Calculated properties

PBEsol run on purple gold (AuAl2) finished: net magnetic moment = 0.00 μB per atom
r2SCAN run on CsBiO2 (C2/c) finished: net magnetic moment = 0.00 μB per atom
rev-vdW-DF2 run on MgAl2Te4 (R-3m) finished: net magnetic moment = 0.00 μB per atom
r2SCAN run on LiHfIrSn (F-43m) finished: net magnetic moment = 0.00 μB per atom
r2SCAN run on MgNiPt4Zn4 (P21/m) finished: net magnetic moment = 0.00 μB per atom
r2SCAN run on ordered Rb0.875Li0.125Si (Pa-3) finished: net magnetic moment = 0.00 μB per atom
r2SCAN run on ThOs2B2 (Fddd) finished: net magnetic moment = 0.00 μB per atom
r2SCAN run on iron metagermanate (FeGeO3) (C2/m) (remark: the magnetic order is undecided) finished: net magnetic moment = 0.80 μB per atom
r2SCAN run on Ca2AlTaO6 (R3) finished: net magnetic moment = 0.00 μB per atom
r2SCAN run on YPd (P213) finished: net magnetic moment = 0.00 μB per atom
r2SCAN+rVV10 run on Ba2SrTeO6 (C2/m) finished: net magnetic moment = 0.00 μB per atom
r2SCAN run on tripotassium orthovanadate (K3VO4) (Pnma) finished: net magnetic moment = 0.00 μB per atom
r2SCAN run on NbNi3 (P21/m) finished: net magnetic moment = 0.00 μB per atom
r2SCAN run on Ta (Im-3m) finished: net magnetic moment = 0.00 μB per atom
r2SCAN+D4 run on arsenenic acid (HAsO3) (P1) finished: net magnetic moment = 0.00 μB per atom
r2SCAN run on CaTbPd2P2 (P63/mmc) (remark: 4f moments left out) finished: net magnetic moment = 0.00 μB per atom
r2SCAN run on ScTi2B6 (R-3m) finished: net magnetic moment = 0.00 μB per atom
r2SCAN run on Na7Pr16CuGeRu7O48 (P-1) (remark: 4f moments left out; the magnetic order is undecided) finished: net magnetic moment = 0.03 μB per atom
r2SCAN+rVV10 run on K17Mg9CdOF35 (I4mm) finished: net magnetic moment = 0.00 μB per atom
HSE06 run on Ba16HgPt7O24 (Cmmm) finished: net magnetic moment = 0.00 μB per atom
r2SCAN run on Y2Pd5Si2 (P4/mmm) finished: net magnetic moment = 0.00 μB per atom
r2SCAN+rVV10 run on thallium tantalum selenide (Tl3TaSe4) (I-43m) finished: net magnetic moment = 0.00 μB per atom
r2SCAN run on potassium metaniobate (KNbO3) (P2/c) finished: net magnetic moment = 0.00 μB per atom
r2SCAN+U run on Y3CuO6 (P-1) finished: net magnetic moment = 0.00 μB per atom